| Formula | System | Theory | Remark | Stable charge state with the Fermi level at the VBM of monolayer MoS₂ [e] | Energetically favored charge state for a Fermi energy at the bottom of the conduction band of single-layer MoS₂ [e] |
|---|---|---|---|---|---|
| Mo_Si near the a-SiO₂/monolayer MoS₂ interface | within a-SiO₂, 5.3 Å beyond interface 2, first shell of 4 O | TASK | one site in one model; shallow levels aren't counted | 1 | 0.00 |
| S vacancy with added Cl near the interface of amorphous Al₂O₃ on monolayer MoS₂ | defect depth 1.5 Å from interface 1, host monolayer MoS₂ | HISS | one site in one model; shallow levels aren't counted | 1 | -1 |
| V_N+H near the h-BN/1L-MoS₂ interface | 1.8 Å into the h-BN from interface 1 | HISS | one site in one model; shallow levels aren't counted; includes a wider rearrangement of the stack; its depth differs with its charge | 2 | 0.00 |